DFT results

Ru(CO)₂ on O/Ru(0001) at an O precoverage of 11.8 atoms/nm², cell cross-section 1.02 nm^2 by rev-vdW-DF2 -> sum of net atomic Bader charges over the adsorbate 0.47 e, work function change upon adsorption, ΔΦ -0.38 eV, highest harmonic wavenumber of the adsorbate 2023 cm-1